We ran r²SCAN on HSE06 geometries on a La atom occupying a Zr lattice site paired with a Sc atom occupying a Hf lattice site in HfZrO4 (HZO) in No. 7 (polar orthorhombic phase, Hf and Zr in alternate (001) planes, charge -1, spin 1/2, about C1 symmetry, nucleus: Sc with 7 O at 2.03 to 2.40 Å, part of the defect, 2.09 Å from the atom with the most spin) (remark: transition-metal guests' couplings missed their lab check; this charge is never the stable one) and found that its scandium-45 isotropic hyperfine constant is -15.2 MHz and its (A∥ − a_iso)/2 for the ⁴⁵Sc nucleus is 0.97 MHz.

When a Sc atom occupying a Ga lattice site paired with interstitial N in GaN (gallium nitride) (charge +2, spin 1/2, about Cs symmetry, nucleus: Sc with 6 N at 2.02 to 2.40 Å, part of the defect, 2.36 Å from the atom with the most spin) is calculated with r²SCAN on HSE06 geometries (remark: transition-metal guests' couplings missed their lab check), the scandium-45 isotropic hyperfine constant is -15.4 MHz and the (A∥ − a_iso)/2 for the ⁴⁵Sc nucleus is 1.30 MHz.

We ran PBEsol on HSE06 geometries on a Sc atom occupying an Al lattice site paired with a vacant Al site in AlN (aluminum nitride) (charge 0, spin 3/2, about Cs symmetry, nucleus: Sc with 4 N at 2.00 to 2.11 Å, part of the defect, 4.44 Å from the atom with the most spin) (remark: transition-metal guests' couplings missed their lab check) and found that its scandium-45 isotropic hyperfine constant is -3.83 MHz and its (A∥ − a_iso)/2 for the ⁴⁵Sc nucleus is 1.50 MHz.

We ran HSE on a F atom occupying an O lattice site paired with a Sc atom occupying a Hf lattice site in o-hafnium oxide in No. 29 (charge -1, spin 1/2, on the O site with 3 Hf at a mean 2.10 Å, about C1 symmetry, nucleus: Sc with 6 O at 2.11 to 2.36 Å and 1 F at 2.14 Å, part of the defect, 3.89 Å from the atom with the most spin) (remark: transition-metal guests' couplings missed their lab check; this charge is never the stable one; the electron may be partly the host's own) and found that its scandium-45 isotropic hyperfine constant is -2.40 MHz and its (A∥ − a_iso)/2 for the ⁴⁵Sc nucleus is -0.62 MHz.

We ran HSE on Al on Zr's site next to Sc on Zr's site in monoclinic ZrO2 in P21/c (charge -1, spin 1/2, about C1 symmetry, nucleus: Sc with 7 O at 2.06 to 2.37 Å, part of the defect, 2.37 Å from the atom with the most spin) (remark: transition-metal guests' couplings missed their lab check; this charge is never the stable one) and found that its scandium-45 isotropic hyperfine constant is -9.36 MHz and its (A∥ − a_iso)/2 for the ⁴⁵Sc nucleus is 0.32 MHz.

We ran DD-PBE0 on HSE06 geometries on a substitutional Sc impurity in C (carbon) in No. 227 (charge 0, spin 1/2, about Cs symmetry, nucleus: Sc with 12 C at 1.86 to 2.64 Å, part of the defect, 1.86 Å from the atom with the most spin) (remark: transition-metal guests' couplings missed their lab check; the orbital term is left out, and may be large) and found that its scandium-45 isotropic hyperfine constant is -14.1 MHz and its (A∥ − a_iso)/2 for the ⁴⁵Sc nucleus is 63.7 MHz.

We ran r²SCAN on HSE06 geometries on a Sc atom occupying an Al lattice site in alpha-alumina (charge -1, spin 1/2, about C1 symmetry, nucleus: Sc with 6 O at 2.04 to 2.19 Å, part of the defect and with the most spin) (remark: transition-metal guests' couplings missed their lab check; the orbital term is left out, and may be large) and found that its scandium-45 isotropic hyperfine constant is 11.9 MHz and its (A∥ − a_iso)/2 for the ⁴⁵Sc nucleus is 34.1 MHz.